Within r2SCAN meta-GGA, CaMnIrSi2 [I-4m2] is found to have an intensity reflection coefficient at 450 nm of 41 %, an intensity reflection coefficient at 550 nm of 51 %, an intensity reflection coefficient at 633 nm of 50 % and an intensity reflection coefficient at 650 nm of 50 %.
Within r2SCAN meta-GGA, cubic Zr3Zn [#223] is found to have an intensity reflection coefficient at 450 nm of 66 %, an intensity reflection coefficient at 550 nm of 61 %, an intensity reflection coefficient at 633 nm of 67 % and an intensity reflection coefficient at 650 nm of 66 %.
BaSrCuGe3 [Fmmm] was studied in r2SCAN meta-GGA, where its intensity reflection coefficient at 450 nm equals 43 %, its intensity reflection coefficient at 550 nm equals 43 %, its intensity reflection coefficient at 633 nm equals 42 % and its intensity reflection coefficient at 650 nm equals 42 %.
Within r2SCAN meta-GGA, monoclinic Ca2Ir2Si [#15] is found to have an intensity reflection coefficient at 450 nm of 42 %, an intensity reflection coefficient at 550 nm of 42 %, an intensity reflection coefficient at 633 nm of 41 % and an intensity reflection coefficient at 650 nm of 42 %.
Within r2SCAN meta-GGA, hexagonal ScCo3Si2 [#191] is found to have an intensity reflection coefficient at 450 nm of 47 %, an intensity reflection coefficient at 550 nm of 46 %, an intensity reflection coefficient at 633 nm of 49 % and an intensity reflection coefficient at 650 nm of 51 %.
TiV4Mo [F-43m] was studied in r2SCAN meta-GGA, where its intensity reflection coefficient at 450 nm equals 56 %, its intensity reflection coefficient at 550 nm equals 66 %, its intensity reflection coefficient at 633 nm equals 66 % and its intensity reflection coefficient at 650 nm equals 66 %.
tetragonal NbVMo [#107] was studied in r2SCAN meta-GGA, where its intensity reflection coefficient at 450 nm equals 59 %, its intensity reflection coefficient at 550 nm equals 61 %, its intensity reflection coefficient at 633 nm equals 62 % and its intensity reflection coefficient at 650 nm equals 62 %.
Within r2SCAN meta-GGA, orthorhombic CeNi2Al5 [#71] is found to have an intensity reflection coefficient at 450 nm of 53 %, an intensity reflection coefficient at 550 nm of 54 %, an intensity reflection coefficient at 633 nm of 54 % and an intensity reflection coefficient at 650 nm of 54 %.